Computed values

Ti at the Σ11 (332)[1-10] symmetric tilt grain boundary in fcc Cu, 0.83 solute atoms per nm² by RPBE (remark: the same calculation in r2SCAN missed its lab check) => segregation energy at the most stable site, relative to the most stable site in bulk Cu (negative = bound) -0.23 eV